{"formula": "orthorhombic SiGe", "sg": "Ama2", "case": "neutral Ge vacancy (next to 1 Ge and 3 Si), 32-atom cell", "xc": "r2SCAN", "remark": "doubtful: a label or description may not fit the structure that was computed", "average nearest-neighbor outward relaxation at the defect site [Å]": -0.599, "maximum host-atom displacement Δr_max [Å]": 2.237}
{"formula": "trigonal SnSi4C3Ge2", "sg": "P3m1", "case": "neutral Ge vacancy (4-fold site), 30-atom cell", "xc": "RPBE+D3", "electronic density of states near the Fermi level (within about 0.4 eV) [states/eV per atom]": 0.153}
{"formula": "hexagonal dihafnium sulfide (Hf2S)", "sg": "P63/mmc", "case": "S-site Cl, 1 in 8", "xc": "PBE", "remark": "doubtful", "electronic density of states near the Fermi level (within about 0.4 eV) [states/eV per atom]": 0.504}
{"formula": "Mo3CrN4", "sg": "P-6m2", "case": "(11-20) surface, 7.0 Å film", "xc": "PBEsol", "remark": "doubtful", "work function [eV]": 4.15}